DFT results

| Formula | Space group | System | Functional | Result |
|---|---|---|---|---|
| Sr2HfMoO6 | Fm-3m | - | SevenNet-0 (machine-learned potential) | volume 13.9 Å³/atom |
| Cu2NiAl3 | P4/mmm | - | WC | reflectance at 589 nm 66.61 %; refractive index at 589 nm 2.730; extinction coefficient at 589 nm 4.335; refractive index at 193 nm 1.182; extinction coefficient at 193 nm 2.190 |
| MnCo4Al2In | Pmmm | - | DFT (PBEsol) | density of states within about 0.2 eV of the Fermi level 0.556 states/eV per atom; spin polarisation near the Fermi level 49.56 %; largest spin moment on one atom 2.690 μB |
| Ag4NiIn3 | P2/m | (100)-plane biaxial strain: +3% | r2SCAN meta-GGA | lattice constant a 4.597 Å; lattice constant b 3.487 Å; lattice constant c 9.687 Å; density 9.085 g/cm³; mean distance to the nearest neighbour 2.782 Å; shortest distance from Ag to its first shell of neighbours 2.868 Å |